First-principles data

Within the RPA on formation and cohesion (on r²SCAN's orbitals), cristobalite-type BAsO$_{4}$ in I$\bar{4}$ is found to have an atomisation energy per atom within the random phase approximation (RPA) of 4.95 eV/atom.